Simulation summary

the reaction CH3CH(CH3)OH* → CH3C(CH3)OH* + H* on Ru(0001) precovered with 1.3 hfac per nm² (1.59 nm² cell, hfac: hexafluoroacetylacetonate) was studied in harmonic transition-state theory on optB88-vdW//rev-vdW-DF2 (remark: the same calculation in rev-vdW-DF2 missed its lab check on clean surfaces' barriers; may be too fast, as any rise to the separated fragments isn't counted), where its log10 kf(200 °C) in s⁻¹ equals 2.7, its log10 kf(300 °C) in s⁻¹ equals 4.5 and its log10 kf(400 °C) in s⁻¹ equals 5.7.

Within harmonic transition-state theory on rev-vdW-DF2, the step MoOCl₃* + B* → MoOCl₂* + BCl* on Mo(110) with a preadsorbed B coverage of 23.2 nm⁻² (A = 1.12 nm²) (remark: this method missed its lab check on clean surfaces' barriers; may be too fast, as any rise to the separated fragments isn't counted) is found to have a 200 °C forward rate constant per site at unit coverages, log10(k/s⁻¹) of 4.2, a 300 °C forward rate constant per site at unit coverages, log10(k/s⁻¹) of 5.8 and a 400 °C forward rate constant per site at unit coverages, log10(k/s⁻¹) of 6.9.

the reaction CCCH(O)O* → CCCHO* + O* on Ir(100) was studied in harmonic transition-state theory on r2SCAN+rVV10//rev-vdW-DF2 (remark: the same calculation in rev-vdW-DF2 missed its lab check on barriers), where its log10 kf(200 °C) in s⁻¹ equals 10.6, its log10 kf(300 °C) in s⁻¹ equals 11.2, its log10 kf(400 °C) in s⁻¹ equals 11.5 and its log10 of the backward rate constant in site⁻¹ s⁻¹ at 300 °C and unit coverages equals 3.4.

Within harmonic transition-state theory on optB88-vdW//rev-vdW-DF2, the reaction Rh(acac)(cod)* → Rh(CH3C(O)CHC(CH2)O)(cod)* + H* on Rh(211) precovered with 7.9 O per nm² (1.78 nm² cell, acac: acetylacetonate, cod: 1,5-cyclooctadiene) (remark: the same calculation in rev-vdW-DF2 missed its lab check on clean surfaces' barriers; the surface itself rearranges; may be too fast, as any rise to the separated fragments isn't counted) is found to have a log10 kf(200 °C) in s⁻¹ of -1.5, a log10 kf(300 °C) in s⁻¹ of 1.0 and a log10 kf(400 °C) in s⁻¹ of 2.8.

the reaction Al(CH3CH(CH2)CH3)3* → Al(CH3CH(CH2)CH3)2* + CH3CH(CH2)CH3* on Al-terminated RuAl(100) precovered with 2.5 (Cp) per nm² (A = 1.61 nm²) was studied in harmonic transition-state theory on optB88-vdW//rev-vdW-DF2 (remark: the same calculation in rev-vdW-DF2 missed its lab check on clean surfaces' barriers; may be too fast, as any rise to the separated fragments isn't counted), where its log10 kf(200 °C) in s⁻¹ equals 3.6, its log10 kf(300 °C) in s⁻¹ equals 5.0, its log10 kf(400 °C) in s⁻¹ equals 6.0 and its log10 γ (reaction probability per gas-phase collision with the surface, no blocking by the layer, 300 °C) equals -4.1.

Within harmonic transition-state theory on optB88-vdW//rev-vdW-DF2, the reaction MoH2Cp2* → MoH2(cyclo[CCHCHCHCH])(Cp)* + H* on Mo/Si-terminated tetragonal MoSi2(110) (remark: the same calculation in rev-vdW-DF2 missed its lab check on barriers) is found to have a log10 kf(200 °C) in s⁻¹ of 8.5, a log10 kf(300 °C) in s⁻¹ of 9.3, a log10 kf(400 °C) in s⁻¹ of 9.8 and a common logarithm of the reaction probability per molecule striking the surface from the gas at 300 °C of 0.0.

the splitting of an AlI adsorbate into aluminum and iodine adatoms on the NiAl(100) face terminated by its aluminum layer was studied in harmonic transition-state theory on optB88-vdW//rev-vdW-DF2 (remark: the same calculation in rev-vdW-DF2 missed its lab check on barriers), where its log10 kf(200 °C) in s⁻¹ equals 9.5, its log10 kf(300 °C) in s⁻¹ equals 10.0, its log10 kf(400 °C) in s⁻¹ equals 10.3, its log10 of the backward rate constant in site⁻¹ s⁻¹ at 300 °C and unit coverages equals 6.1 and its common logarithm of the reaction probability per molecule striking the surface from the gas at 300 °C equals 0.0.

Within harmonic transition-state theory on RPBE//rev-vdW-DF2, the reaction CH3CH(CH2)CH3* → CH3C(CH2)CH3* + H* on Al-terminated θ-CuAl2(001) precovered with 8.2 N per nm² (1.46 nm² cell) (remark: the surface itself rearranges; the layer rearranges into a higher form than its reference, and a lower one may exist; the layer has a lower arrangement that the search missed; the search may have missed a lower arrangement of the layer; may include a further rebuilding of the surface) is found to have a log10 kf(200 °C) in s⁻¹ of 1.3, a log10 kf(300 °C) in s⁻¹ of 3.4 and a log10 kf(400 °C) in s⁻¹ of 4.8.